First-principles data

crystal & symmetry & functional & bulk elastic modulus [GPa] & experiment \\
\hline
chalcopyrite AgGaSe2 & I-42d & DFT (r2SCAN) & 58 & bulk modulus 65 GPa (chalcopyrite) \\
inverse spinel CoFe2O4 & Imma & r²SCAN+U & 193 & CoFe2O4 (Fd-3m): bulk modulus 185.7 GPa \\
trigonal NaCo2F6 & P312 & r²SCAN+U & 47 & - \\
tetragonal BaYCuFeO5 & I4/mmm & r²SCAN+U & 136 & - \\